Formula & System & Method & Remark & Result \\
\hline
amorphous SiO2 with 1.4 free OH per nm² & etch step (*O)2SiF2 + Cl2(g) → (*O)SiClF2 + *OCl (Cl2 breaking the Si-O back bond; once the site has reacted with 1 HF), at the Si that starts bonded to F at 1.58, F at 1.58, O at 1.59 and O at 1.61 Å, whose 1.61 Å bond breaks, 1.45 nm² cell & HSE06-D3(BJ)//r2SCAN+rVV10 with a ωB97M-V cluster correction & r2SCAN+rVV10 missed its lab check on barriers; a lower path may exist; one patch of a glass that a learned potential made; one site of one small amorphous model; other bonds change too; the surface is metastable, as it has a lower form & activation barrier relative to the adsorbed reactants 3.37 eV; TS energy relative to isolated reactants 3.01 eV; reverse barrier height 2.49 eV; effective activation energy E$_{a}$,eff (greatest rise from any state to any later state) 3.37 eV \\
otherwise Cl-covered Ge(001)-2×1 & reaction SbH3(g) → SbH2* + H* (dissociative adsorption) at the two atoms of one dimer (bare Ge and bare Ge), 2.56 nm² cell & HSE06-D3(BJ)//r2SCAN+rVV10 & r2SCAN+rVV10 missed its lab check on barriers & activation barrier relative to the adsorbed state 0.79 eV; E$_{TS}$ relative to separated reactants -0.70 eV; activation energy of the reverse reaction 1.62 eV \\